Calculated properties

| Formula | Space group | Method | Calculated E_gap [eV] |
|---|---|---|---|
| Gd2AuON | I-4m2 | r²SCAN | 0.00 |
| GdAgGe | P63mc | r²SCAN | 0.00 |
| ordered Mg0.5Cd0.5S | F-43m | DD-RSH-CAM with spin-orbit coupling | 3.79 |
| La2Cm4O9 | P31m | r²SCAN | 3.20 |
| Ba4NBr4F | I222 | HSE06 | 2.57 |
| ordered HfI1.5Br1.5 | Pmmn | HSE06 | 0.68 |
| Li3Y2AsP2 | R-3m | HSE06 | 0.28 |
| CsCuSe | Cmcm | HSE06 | 2.67 |
| CuCrF6 | P2221 | r²SCAN+U | 0.57 |
| Gd2Rh3Ga | R-3m | r²SCAN | 0.00 |
| Rb3AgSnO5 | P-1 | HSE06 | 1.99 |
| PbZnB2O5 | C2 | HSE06 | 4.82 |